{"compound": "hydroxylated α-cristobalite SiO2(101) (single silanols, 4.9 OH/nm²)", "system": "gain peak (mostly the O-C stretch of CH3 bonded to O) in the infrared difference spectrum (after less before, reacting groups only, field normal to the surface, 20 cm-1 line width) of the step O-H* + Hf(MeCp)2Me(OMe) → O-Hf(MeCp)Me(OMe)* + MeCpH, 1.6 nm² per periodic cell", "method": "r2SCAN+rVV10", "remark": "not checked against measurements; the product may have lower forms", "IR intensity gain per cell, expressed as a single line of equal peak height [km/mol]": 49}
{"compound": "hydroxylated (-111) surface of monoclinic HfO2 (2.3 terminal OH/nm², 2.3 bridging OH/nm², 2.3 H2O/nm²)", "system": "Hf atom (bonded to 4 Cl, and to 2 O of the surface) of intact adsorbed HfCl4, coverage = 0.76/nm2", "method": "r2SCAN ΔSCF on r2SCAN+rVV10 geometries", "remark": "its lab check passed, but had no case like this; a bond of the surface opens; less sure for a transition metal in a compound", "Hf 4f7/2 CLS relative to the substrate component [eV]": 1.11, "initial-state part of BE(Hf 4f7/2) − BE(substrate Hf 4f7/2) [eV]": 1.00, "relaxation contribution to the Hf 4f7/2 chemical shift with respect to the substrate peak [eV]": 0.11}